A Zn atom (neighbours O at 1.86, 1.94 and 1.95 Å; nearest metal Ga at 3.13 Å; 2.93 Å from the defect) at interstitial H (charge +1; as a hydroxyl; nearest metals Ga at 2.5 Å, Ga at 2.5 Å, Zn at 2.6 Å, Zn at 2.9 Å and Ga at 3.1 Å) in a-Ga-Zn-O (cation ratio Ga:Zn = 5:1) was studied in LAK on r2SCAN geometries (remark: such values missed their lab check; a learned potential made the glass), where its ⁶⁷Zn quadrupolar coupling constant C_Q equals 44.2 MHz and its electric field gradient asymmetry parameter equals 0.60.
A Zn atom (bonded to 4 O; 2.50 Å from the defect) at interstitial H (charge +1; as a hydroxyl; nearest metals Zn at 2.4 Å, In at 2.5 Å, Zn at 2.5 Å, In at 2.6 Å and In at 2.6 Å) in amorphous 4:2:3 indium-gallium-zinc oxide was studied in r2SCAN (remark: not checked against measurements; a learned potential made the glass; without the cell's charged background, about 0.2 eV higher per unit of positive charge; with the core hole its sign may differ), where its initial-state Zn 1s core-level binding energy shift relative to the Zn average in the defect-free film equals 0.22 eV and its initial-state zinc 1s core-electron binding energy minus that of the same atom without the defect equals 0.28 eV.
a-Ga-Zn-O (Ga:Zn = 1:2) containing an O_i defect (at a site where it rests at charge 0 as a peroxide ion, with O bonded to Zn at 1.97 Å, Zn at 2.04 Å, Zn at 2.20 Å, and O bonded to Zn at 2.01 Å, Ga at 2.20 Å, Zn at 2.50 Å) was studied in HSE06 (remark: a learned potential made the glass; not checked against measurements, and a related check on crystals missed; a single hole may be bound too weakly; one site in one model; includes a lasting rearrangement of the glass), where its effective two-electron correlation energy (U_eff) equals -0.59 eV.
A Zn atom (bonded to 4 O; 2.12 Å from the defect) at an O vacancy (charge +2; the missing O was bonded to 1 Ga and 2 Zn; nearest metals Ga at 2.0 Å, Zn at 2.1 Å, Zn at 2.7 Å, Ga at 3.1 Å and Ga at 3.1 Å) in a-InGaZnO₄ (cooling rate 3 K/ps) was studied in HSE06 on r2SCAN geometries (remark: such values missed their lab check; a learned potential made the glass; the structure isn't a minimum in HSE06; includes a lasting rearrangement of the glass; the sign means little, as η is near 1), where its ⁶⁷Zn quadrupolar coupling constant C_Q equals 14.9 MHz.
An O atom (bonded to 1 In, 1 Ga and 1 Zn at 1.83 to 2.03 Å) in amorphous 1:1:2 indium-gallium-zinc oxide (quenched structure 6, no defects) was studied in r2SCAN with semicore states (remark: such values missed their lab check; a learned potential made the glass), where its ¹⁷O C_Q equals 5.18 MHz.
The band of the Si-O stretch of OH bonded to Si (mixed with the bend of OH bonded to Si; motion of the slab's own bonds; 4 modes per cell) at the reacting site before the step O-H* + Hf(NEtMe)4 → O-Hf(NEtMe)3* + HNEtMe on alpha-cristobalite SiO₂ (101) surface carrying 4.9 × 10¹⁴ single silanols/cm² (slab model with a cell area of 1.6 nm²) was studied in r2SCAN+rVV10 (remark: such values missed their lab check in r2SCAN+rVV10), where its intensity-weighted band centre (harmonic) equals 915 cm-1 and its harmonic frequency of the deuterated isotopologue (D replacing H) equals 868 cm-1.
SiHCl₂(ads) → SiCl₂(ads) + H(ads) on hexagonal MoSi₂(10-11) (Si termination) was studied in harmonic transition-state theory on RPBE//rev-vdW-DF2 (remark: the saddle is mainly another motion than the bond's breaking), where its decadic logarithm of the forward rate coefficient in s⁻¹ at 200 °C equals 12.2, its decadic logarithm of the forward rate coefficient in s⁻¹ at 300 °C equals 12.2, its decadic logarithm of the forward rate coefficient in s⁻¹ at 400 °C equals 12.2 and its base-10 logarithm of the per-site reverse rate constant in s⁻¹ at 300 °C and unit coverages equals 6.2.
a (100) superlattice of rutile TiO2 and ZrO2 (1 and 3 cation planes in turn, stress-free, space group P2, the ideal rutile cell's axes) was studied in LDA (remark: the same calculation in PBEsol on the r2SCAN+rVV10 structure missed its lab check), where its ε∞ along a equals 5.33, its high-frequency dielectric constant along b equals 5.35 and its optical dielectric constant along the c axis equals 5.74.